DFT results

[PET-OMat-S+D3(BJ) (machine-learned potential)] anatase TiO2 (I4_1/amd, #141), +2% uniaxial strain along [110]: lowest optical phonon at the zone centre (negative if imaginary) = 96.80 cm⁻¹
[MACE-MPA-0 (machine-learned potential)] VWO5 (Pmn21): lowest optical phonon at the zone centre (negative if imaginary) = 34.78 cm⁻¹
[PET-OMat-S (machine-learned potential)] indium gallium nitride (In4Ga3N7) (R3m, #160): lowest optical phonon at the zone centre (negative if imaginary) = 43.72 cm⁻¹
[r2SCAN] Sn2GeSiO8 (Cmm2, #35): lowest optical phonon at the zone centre (negative if imaginary) = 147.3 cm⁻¹
[SevenNet-l3i5 (machine-learned potential)] Lu3TaO7 (Cmmm): lowest optical phonon at the zone centre (negative if imaginary) = -191.1 cm⁻¹
[PET-OMAD-S (machine-learned potential)] intermetallic Mg2Pb (Fm-3m, #225): lowest optical phonon at the zone centre (negative if imaginary) = 174.6 cm⁻¹
[PBE+D3(BJ)] zinc tin oxide (ZnSnO2) (P2_1/m, #11): lowest optical phonon at the zone centre (negative if imaginary) = 66.03 cm⁻¹
[r2SCAN] SiO2 (Imma): lowest optical phonon at the zone centre (negative if imaginary) = -66.30 cm⁻¹
[PBE] ordered Sn0.5Ge0.5O2 (Cmmm, #65): lowest optical phonon at the zone centre (negative if imaginary) = 120.2 cm⁻¹
[PBEsol] HgCdSTe (P3m1, #156), -1% biaxial strain in the (0001) plane: lowest optical phonon at the zone centre (negative if imaginary) = 19.95 cm⁻¹
[PBE] InGaAlP3 (P3m1), +3% shear strain between [0001] and [11-20]: lowest optical phonon at the zone centre (negative if imaginary) = 58.92 cm⁻¹
[LDA] ordered In0.5Ga0.5As (P3m1, #156), -1.5% biaxial strain in the (0001) plane: lowest optical phonon at the zone centre (negative if imaginary) = 43.21 cm⁻¹
[r2SCAN] strontium titanium oxide (SrTiO3) (P4mm, #99), +0.8% biaxial strain in the (001) plane: lowest optical phonon at the zone centre (negative if imaginary) = -135.6 cm⁻¹
[LDA] ordered Zr0.5Ti0.5Se2, freestanding sheet: lowest optical phonon at the zone centre (negative if imaginary) = 50.98 cm⁻¹
[PET-OMat-S (machine-learned potential)] t-HfO2, +2% uniaxial strain along [001]: lowest optical phonon at the zone centre (negative if imaginary) = 41.91 cm⁻¹
[PET-OMAD-S (machine-learned potential)] lithium gallium sulfide (LiGaS2) (Pmmm, #47), on the lattice of LiAlS2: lowest optical phonon at the zone centre (negative if imaginary) = -90.30 cm⁻¹
[MACE-MPA-0 (machine-learned potential)] HgMg2S2Se (Cm, #8): lowest optical phonon at the zone centre (negative if imaginary) = 40.97 cm⁻¹
[PET-OMat-S (machine-learned potential)] ruthenium cobalt nickel silicide (Ru2CoNiSi8) (R3m, #160): lowest optical phonon at the zone centre (negative if imaginary) = 64.19 cm⁻¹
[MACE-MPA-0 (machine-learned potential)] bismuth manganese aluminum oxide (Bi2MnAlO6) (R3, #146): lowest optical phonon at the zone centre (negative if imaginary) = -235.7 cm⁻¹
[EAM (force field)] fluorite-type CuAl2 (Fm-3m, #225), -3% biaxial strain in the (001) plane, other dimensions held: lowest optical phonon at the zone centre (negative if imaginary) = 344.2 cm⁻¹
[r2SCAN] ordered SnS0.5Te0.5 (P4/mmm, #123): lowest optical phonon at the zone centre (negative if imaginary) = -132.9 cm⁻¹
[PBEsol] indium gallium germanide (InGaGe) (P6_3/mmc, #194): lowest optical phonon at the zone centre (negative if imaginary) = -86.66 cm⁻¹
[MACE-MPA-0 (machine-learned potential)] GaAgOSe (R3m, #160): lowest optical phonon at the zone centre (negative if imaginary) = -123.6 cm⁻¹
[PET-OMat-S (machine-learned potential)] Co6Mn (P-3m1): lowest optical phonon at the zone centre (negative if imaginary) = 36.33 cm⁻¹
[PBE] Al2GaSb2As (P3m1, #156): lowest optical phonon at the zone centre (negative if imaginary) = 44.22 cm⁻¹
[PET-OMAD-S (machine-learned potential)] lutetium aluminum phosphide (LuAlP2) (P3m1, #156), on the lattice of ScAlP2: lowest optical phonon at the zone centre (negative if imaginary) = 34.72 cm⁻¹
[PET-OMAD-S+D3(BJ) (machine-learned potential)] AlVSe4 (I-4): lowest optical phonon at the zone centre (negative if imaginary) = 61.27 cm⁻¹
[rev-vdW-DF2] intermetallic Pt2ZnSn (F-43m, #216), at 8 GPa: lowest optical phonon at the zone centre (negative if imaginary) = 92.94 cm⁻¹
[GFN1-xTB (tight binding)] niobium tungsten sulfide (NbWS4) (P-6m2, #187), +1.5% biaxial strain in the (0001) plane: lowest optical phonon at the zone centre (negative if imaginary) = 14.66 cm⁻¹
[PBEsol] LiGe2N3 (Cmc2_1, #36): lowest optical phonon at the zone centre (negative if imaginary) = 158.5 cm⁻¹, mean electronic relative permittivity = 5.193, long-wavelength refractive index (mean over directions) = 2.279
[GFN1-xTB (tight binding)] ε-CoSi, +0.8% biaxial strain in the (111) plane: lowest optical phonon at the zone centre (negative if imaginary) = 161.6 cm⁻¹
[PET-OMAD-S (machine-learned potential)] molybdenum niobium nitride (MoNb7N8) (Pmmm, #47): lowest optical phonon at the zone centre (negative if imaginary) = -314.6 cm⁻¹